Computed values

According to GGA-PBEsol, SrCaAuSb (F-43m) has an average volume per atom of 27.4 Å³/atom. According to HISS, trigonal La3Sb2S (P-3m1) has an average volume per atom of 31.5 Å³/atom.